[HSEsol] RuCoPbO6 in P312, at 6 GPa: volume = 10.4 Å³ per atom
[HSE06] ZnHg4Se5 in I-4: formation energy = -0.42 eV per atom